With GGA-PBE, we obtain for Al3Ga3P2As2Sb2 (space group Pc) (2 + 2 superlattice) (remark: doubtful) an electron effective mass of 0.16 m_e.
With GGA-PBEsol, we obtain for Mg4S2TeSe (space group R3m) (2 + 2 superlattice) an electron effective mass of 0.22 m_e.
Calculations on Sn2ZrHfS6Se2 (space group P3m1) (1:1 superlattice) with rev-vdW-DF2 yield an electron effective mass of 0.55 m_e.
Calculations on TiSnSe4 (space group I-4) with WC yield an electron effective mass of 0.63 m_e.
With GGA-PBE, we obtain for MgCdZn2O4 (space group Pm) (1 + 1 superlattice) an electron effective mass of 0.16 m_e.
With GGA-PBE, we obtain for fergusonite TaLuO4 (space group C2/c) (remark: doubtful) an electron effective mass of 1.69 m_e.
With r²SCAN+rVV10, we obtain for Mo2S2TeSe (space group R3m) (1:1 superlattice) an electron effective mass of 0.65 m_e.
Calculations on 2H-AlCuO2 with GGA-PBEsol yield an electron effective mass of 0.69 m_e.